First-principles data

r2SCAN predicts that interstitial O in Zr5C3N2 [#166] has a binding energy of a single interstitial O atom of 0.74 eV, a volume change on inserting one O atom of 10.8 Å³ and a change in total magnetization of the cell upon insertion of one O atom of 0.00 Bohr magnetons.
r2SCAN predicts that the O self-interstitial in spinel ZnCo2O4 has a binding energy of a single interstitial O atom of -2.13 eV, a volume change on inserting one O atom of 8.3 Å³, a change in total magnetization of the cell upon insertion of one O atom of 0.00 Bohr magnetons and an unsigned volume change induced by one extra oxygen atom of 8.29 Å³.
r2SCAN gives interstitial O in MgHf3N4 [#221] a binding energy of a single interstitial O atom of 0.44 eV, a volume change on inserting one O atom of 11.2 Å³ and a change in total magnetization of the cell upon insertion of one O atom of 0.00 Bohr magnetons.
r2SCAN predicts that interstitial O in MgZr3N [#221] has a binding energy of a single interstitial O atom of 4.87 eV, a volume change on inserting one O atom of 1.7 Å³ and a change in total magnetization of the cell upon insertion of one O atom of 0.00 Bohr magnetons.
r2SCAN gives the O self-interstitial in Hf8C2O [#12] a binding energy of a single interstitial O atom of 5.74 eV, a volume change on inserting one O atom of 1.9 Å³ and a change in total magnetization of the cell upon insertion of one O atom of 0.00 Bohr magnetons.
r2SCAN gives interstitial O in CaAl2O4 [P21/c] a binding energy of a single interstitial O atom of -1.39 eV, a volume change on inserting one O atom of 7.2 Å³ and a change in total magnetization of the cell upon insertion of one O atom of 0.00 Bohr magnetons.
r2SCAN+rVV10 predicts that interstitial O in Nb2Te3 [C2/m] has a binding energy of a single interstitial O atom of 1.65 eV, a volume change on inserting one O atom of 12.4 Å³ and a change in total magnetization of the cell upon insertion of one O atom of 0.00 Bohr magnetons.
r2SCAN gives interstitial O in cubic Ti2C a binding energy of a single interstitial O atom of 6.23 eV, a volume change on inserting one O atom of -1.6 Å³ and a change in total magnetization of the cell upon insertion of one O atom of 0.00 Bohr magnetons.
r2SCAN predicts that interstitial O in D03 Ta3W has a binding energy of a single interstitial O atom of 3.46 eV, a volume change on inserting one O atom of 7.1 Å³ and a change in total magnetization of the cell upon insertion of one O atom of 0.00 Bohr magnetons.
r2SCAN gives interstitial O in Hf3Ir [I-42m] a binding energy of a single interstitial O atom of 5.16 eV, a volume change on inserting one O atom of 9.6 Å³ and a change in total magnetization of the cell upon insertion of one O atom of -0.67 Bohr magnetons.
r2SCAN gives the O self-interstitial in β′-Gd2Mo3O12 a binding energy of a single interstitial O atom of -1.16 eV, a volume change on inserting one O atom of 3.7 Å³ and a change in total magnetization of the cell upon insertion of one O atom of 0.00 Bohr magnetons.
r2SCAN gives interstitial O in Sr7Nb6O21 [R-3] a binding energy of a single interstitial O atom of 2.85 eV, a volume change on inserting one O atom of -2.4 Å³ and a change in total magnetization of the cell upon insertion of one O atom of 0.00 Bohr magnetons.
PBEsol predicts that interstitial O in Y2PtGe [#11] has a binding energy of a single interstitial O atom of 3.83 eV, a volume change on inserting one O atom of 3.2 Å³ and a change in total magnetization of the cell upon insertion of one O atom of 0.00 Bohr magnetons.
r2SCAN gives the O self-interstitial in Sr6CaHf(BO3)6 [#148] a binding energy of a single interstitial O atom of -1.19 eV, a volume change on inserting one O atom of 13.4 Å³ and a change in total magnetization of the cell upon insertion of one O atom of 0.00 Bohr magnetons.
r2SCAN predicts that interstitial O in Cu23Ag17 [#1] has a binding energy of a single interstitial O atom of 0.94 eV, a volume change on inserting one O atom of 10.4 Å³ and a change in total magnetization of the cell upon insertion of one O atom of 0.00 Bohr magnetons.
r2SCAN gives interstitial O in Sc3ZrN3 [#217] (remark: with one N atom pushed out of its site, with the framework broken) a binding energy of a single interstitial O atom of 6.57 eV.
r2SCAN predicts that interstitial O in MnFe14Si [#65] has a binding energy of a single interstitial O atom of 1.45 eV, a volume change on inserting one O atom of 10.8 Å³ and a change in total magnetization of the cell upon insertion of one O atom of 1.68 Bohr magnetons.
r2SCAN+rVV10 gives interstitial O in CuGeAsTe [R3m] a binding energy of a single interstitial O atom of 1.78 eV, a volume change on inserting one O atom of -2.4 Å³ and a change in total magnetization of the cell upon insertion of one O atom of 0.00 Bohr magnetons.
r2SCAN predicts that the O self-interstitial in Hf4CO [#14] has a binding energy of a single interstitial O atom of 4.99 eV, a volume change on inserting one O atom of 0.1 Å³ and a change in total magnetization of the cell upon insertion of one O atom of 0.00 Bohr magnetons.
r2SCAN gives the O self-interstitial in MgMn2O4 [#141] a binding energy of a single interstitial O atom of -1.60 eV, a volume change on inserting one O atom of 8.3 Å³, a change in total magnetization of the cell upon insertion of one O atom of 0.00 Bohr magnetons and an unsigned volume change induced by one extra oxygen atom of 8.33 Å³.
LDA predicts that interstitial O in Nb2Mo2AlC3 [P63/mmc] has a binding energy of a single interstitial O atom of 4.13 eV, a volume change on inserting one O atom of 3.1 Å³ and a change in total magnetization of the cell upon insertion of one O atom of 0.00 Bohr magnetons.
r2SCAN gives interstitial O in NiGe64 [#166] (remark: with the framework broken) a binding energy of a single interstitial O atom of 1.62 eV.
r2SCAN+rVV10 predicts that interstitial O in Na2CdGe2Se6 [#9] has a binding energy of a single interstitial O atom of 0.92 eV, a volume change on inserting one O atom of 4.0 Å³ and a change in total magnetization of the cell upon insertion of one O atom of 0.00 Bohr magnetons.
r2SCAN predicts that the O self-interstitial in GdYO2 [#194] has a binding energy of a single interstitial O atom of 5.58 eV, a volume change on inserting one O atom of 3.6 Å³ and a change in total magnetization of the cell upon insertion of one O atom of 0.01 Bohr magnetons.